First-principles data

According to PBEsol+DMFT at 600 K with a fixed double counting, paramagnetic, RuCo2Mn3As3 (Amm2) has an Eg (DMFT, paramagnetic) of 0.0 eV, a maximum instantaneous local moment along a single axis (DMFT) of 3.56 μ_B and a largest PM-state long-lived site magnetic moment along one axis calculated with DMFT of 3.38 μ_B.
At the PBEsol+DMFT at 600 K with a fixed double counting, paramagnetic level, Ti3C2H (P-3m1) shows an Eg (DMFT, paramagnetic) of 0.0 eV, a m*/m_DFT from DMFT of 1.15, a Sommerfeld coefficient γ per formula unit from DMFT of 14.2 mJ/(mol K²), a maximum instantaneous local moment along a single axis (DMFT) of 1.57 μ_B and a largest PM-state long-lived site magnetic moment along one axis calculated with DMFT of 0.15 μ_B.